DFT results

Crystal, Space group, System, Theory, Remark, Result
CoSnPb, P4/mbm, 1 + 1 superlattice, SevenNet-0 (machine-learned potential), -, average volume per atom 20.6 Å^3/atom
Bi2VSbO8, I-4, 1 + 1 superlattice, HSE, -, E_form -1.62 eV per atom
Ir2GaGe, Pmc21, 1 + 1 superlattice, LDA, doubtful: it includes the strain energy of another functional's geometry, E_form -0.30 eV per atom
CrFeIr6, Pmma, 2 + 2 superlattice, GGA-PBEsol, not the ground state, E_form -0.12 eV per atom
ordered Cd0.5Hg0.5P2, F222, -, PET-OMAD-S (machine-learned potential), -, shear modulus (VRH average) 24.09 GPa; Young's modulus (Voigt–Reuss–Hill average) 62.18 GPa; maximum zone-centre vibrational frequency of the computational cell 450.5 cm-1; Poisson's ratio νH in the Hill approximation 0.290; polycrystalline longitudinal sound velocity 3.839 km/s; transverse elastic wave velocity in the polycrystal 2.086 km/s
TiTaMo4, F-43m, -, PET-OMAD-S (machine-learned potential), -, average volume per atom 16.5 Å^3/atom
SrPbH2O2ClBr, P3m1, 1 + 1 superlattice, HSE, -, absorption edge at α = 10 μm⁻¹ 5.192 eV; reflectance R at λ = 589 nm 9.544 %; 589 nm refractive index 1.894; Im(ñ) at 589 nm 0.000; 193 nm refractive index 1.935; Im(ñ) at 193 nm 1.071
Zr6Ga2CN, Amm2, 2 + 2 superlattice, GGA-PBEsol, -, calculated band gap 0.00 eV
Hg5ZnSe2Te4, P3m1, -, Stillinger-Weber (force field), -, elastic constant C44 15.32 GPa; maximum zone-centre vibrational frequency of the computational cell 282.6 cm-1; Poisson's ratio νH in the Hill approximation 0.341; polycrystalline longitudinal sound velocity 3.006 km/s; transverse elastic wave velocity in the polycrystal 1.478 km/s; θD from elastic constants 157.5 K
Cs3CuAgI, P4/mmm, 1 + 1 superlattice, r²SCAN, -, crystal density 4.278 g/cm^3; mean nearest-neighbour distance 3.593 Å; a 6.487 Å; lattice parameter c 12.86 Å; average distance from Cu to the nearest atom 2.483 Å; average distance from Ag to the nearest atom 3.764 Å
VZnAlGa, Pmm2, 2 + 2 superlattice, MS-PBEl, doubtful: it includes the strain energy of another functional's geometry, E_form -0.19 eV per atom
SrLaCuSTe2, Cmcm, -, r²SCAN, -, E_form -1.61 eV per atom
LaRh2Si2O, I4/mmm, -, SevenNet-l3i5 (machine-learned potential), -, elastic constant C44 25.13 GPa; maximum zone-centre vibrational frequency of the computational cell 440.7 cm-1; Poisson's ratio νH in the Hill approximation 0.421; polycrystalline longitudinal sound velocity 5.220 km/s; transverse elastic wave velocity in the polycrystal 1.932 km/s; θD from elastic constants 256.2 K
ordered Mo0.5W0.5Fe3, C2/m, 2 + 2 superlattice, r²SCAN, doubtful, E_form 0.15 eV per atom
VPdAu, Pmmm, 1 + 1 superlattice, LDA, doubtful: it includes the strain energy of another functional's geometry, E_form -0.19 eV per atom
Sr2SiGeO6, Pmma, 2 + 2 superlattice, SevenNet-l3i5 (machine-learned potential), -, average volume per atom 10.8 Å^3/atom
Sc2Os3Co, R-3m, -, r²SCAN, -, average volume per atom 15.8 Å^3/atom
BaSrMg2Co2Ga4, P4/mmm, 2 + 2 superlattice, SOGGA, -, N(E) within ~0.4 eV of EF 0.545 states/eV per atom
Mg2Zn2SSe3, Cm, -, HLE16, -, orientationally averaged effective hole mass (harmonic average) 0.622 m₀
Ag4PtAu, P-3m1, 1 + 1 superlattice, PET-MAD-S 1.6 (machine-learned potential), -, average volume per atom 17.0 Å^3/atom
HfZrInN, P2/c, 2 + 2 superlattice, r²SCAN, -, E_form -1.18 eV per atom
HfVS4, P-3m1, -, HSE06+D3(BJ), -, maximum atom-resolved spin moment 1.102 μB
HfPdNiGa, F-43m, -, OFR2, -, E_form -0.61 eV per atom
FePtCo2Mn4Pd4, P1, 4 + 4 superlattice, r²SCAN, -, calculated band gap 0.00 eV
AgAlGaS3Br, Pm, 2 + 2 superlattice, PET-OMAD-S (machine-learned potential), -, average volume per atom 23.1 Å^3/atom
Zr2CoNiGe2, P21/c, 2 + 2 superlattice, SevenNet-0 (machine-learned potential), -, bulk modulus B0 155 GPa
Y2NiRh, Pmmn, 2 + 2 superlattice, r²SCAN, -, N(E) within ~0.4 eV of EF 0.463 states/eV per atom
RhPt2Al2, Cmmm, -, MGGAC, -, N(E) within ~0.4 eV of EF 0.240 states/eV per atom
MgSnSi2O6, -, "two-dimensional crystal, two layers, parallel, Sn over Si", rev-vdW-DF2, -, interlayer binding energy of the bilayer 0.155 J/m2
Ti2Au, I4/mmm, -, mBEEF, doubtful: it includes the strain energy of another functional's geometry, E_form -0.46 eV per atom
ordered Hf0.5Ti0.5Cr2, F-43m, 1 + 1 superlattice, GGA-PBEsol, -, average volume per atom 13.7 Å^3/atom
Cr4Ga, I4/m, -, r2SCAN+rVV10, -, N(E) within ~0.4 eV of EF 0.631 states/eV per atom